Calculated properties

Ca₂O₆PtRu (C2/m) by LDA (remark: doubtful: it includes the strain energy of another functional's geometry) -> energy of mixing from CaPtO3 and CaRuO3 in the Cmcm structure 13.24 meV/atom